Computed values

crystal	system	theory	remark	energy difference between substitutional O and the most stable state of O there [eV]	energy difference between interstitial O and the most stable state of O there [eV]
O diffusion along the Al(111)/Ti-terminated TiN(111) coincidence interface	13:12 lattice match, 16.1° rotation, strains of -1.7% and -1.7% in TiN	GGA-PBEsol	the same calculation in r2SCAN missed its lab check; an idealized interface	0.53	0.00
O diffusion along the coincidence-site-lattice interface between Cu(111) and N-terminated WC-structured TaN(0001)	4:3 lattice match, 30° rotation, strains of -0.6% and -0.6% in TaN	r²SCAN	this method missed its lab check; an idealized interface	0.00	0.14